First-principles data

Calculations on an O atom (bonded to 3 Ga at 1.83 to 2.11 Å) in amorphous Ga2O3 (a-Ga2O3) (quenched structure 2, no defects) with r2SCAN with semicore states (remark: such values missed their lab check; a learned potential made the glass) yield a ¹⁷O quadrupolar coupling constant C_Q of -4.00 MHz.